RPBE gives the (001) surface of Ce₂CoGe (cerium cobalt germanide) (No. 59) (remark: on (001), nearest to Ce and Ge) a RPBE energy barrier for dissociative chemisorption of NH₃(g) of 0.44 eV, a dissociation barrier of adsorbed NH₃ (RPBE) of 0.94 eV and a transition-state energy ETS for dissociative adsorption of NH₃ with the RPBE functional of 0.44 eV.
r²SCAN predicts that AgCuZnCl₄ (silver copper zinc chloride) (No. 63) has a D_calc of 3.98 g/cm3, an energy relative to competing phases of 26 meV per atom and an energy of cohesion of 2.82 eV atom⁻¹.